First-principles data

At the PET-OMat-S (machine-learned potential) level, monoclinic BiSb₇P₆Se₂ (Cm) shows a bulk elastic modulus of 34 GPa.
At the SevenNet-l3i5 (machine-learned potential) level, tetragonal MnFeNi₆ (P4/mmm) shows a bulk elastic modulus of 180 GPa.